Task: estimate the ωB97X-D3(BJ) result for the gas-phase silylation ZrCl4 + Si2Cl6 → Zr(SiCl3)Cl3 + SiCl4 (remark: an atom bridges the metal and another atom in the product).
Answer: r_Zr–Si (new bond in product 1) 2.64 Å, Mayer bond order between the newly bonded Zr and Si atoms in the first product 0.79 and Hirshfeld charge of Zr in the first product 0.50 e

Task: estimate the ωB97X-D3(BJ) result for gaseous Zr(SiMe3)(OMe)3⁻ (doublet, anion of: trimethoxo(trimethylsilyl)zirconium) (remark: the ion is at best metastable).
Answer: Zr-Si internuclear distance 2.753 Å, shortest distance from the central zirconium atom to a ligand oxygen atom 2.000 Å, largest Zr–O separation between centre and ligand 2.010 Å, smallest O–Zr–O bond angle 105 deg, largest ∠O–Zr–O 139 deg and minimum bond angle θ(O–Zr–Si) 89 deg